PBEsol+D3 run on monoclinic MgHgZnTe3 in Cm, no. 8, (010) slab, t_film = 4.5 Å (remark: doubtful: it includes the strain energy of another functional's geometry) finished: surface energy = 0.41 J/m2
HSE06+D3(BJ) run on monoclinic HfZr2TiS8 in Cm, no. 8, neutral antisite hafnium on the zirconium sublattice (site 2 of 2), supercell size: 24 atoms finished: calculated widest gap near the Fermi level = 1.282 eV, calculated gap between filled and empty levels = 1.282 eV
HSE06 run on monoclinic In6GaAlN8 in Cm, no. 8, neutral vacant nitrogen site (site 4 of 8), 32-atom supercell, referenced to the pure elements (remark: doubtful: it includes the strain energy of another functional's geometry) finished: defect formation energy = 2.48 eV
r2SCAN run on rhombohedral Ag6Cu in R-3m, no. 166, neutral vacant silver site (site 3 of 3), silver-rich, 28 atoms/cell finished: defect formation energy = 0.76 eV
HSE06 run on orthorhombic Ag2SbBS4 in Pmn21, no. 31, neutral antisite boron on the sulfur sublattice (site 1 of 3), supercell size: 32 atoms finished: calculated gap between filled and empty levels = 0.646 eV, net spin moment of the cell = 1 μB, largest spin moment on one atom = 0.158 μB
HSE06 run on trigonal CsLiZrF6 in P312, no. 149, (11-20) slab, t_film = 8.2 Å finished: calculated band gap = 6.48 eV
r2SCAN run on Mg2Au4Sn in C2/m, neutral Mg-on-Sn antisite, 42-atom cell finished: density of states within about 0.4 eV of the Fermi level = 0.290 states/eV per atom
PET-OMat-S (machine-learned potential) run on Mn3Fe6PdNi2 in P4mm, Ge substituting for Ni (next to 8 Fe and 4 Mn), 1 in 8 finished: substitution energy = -0.31 eV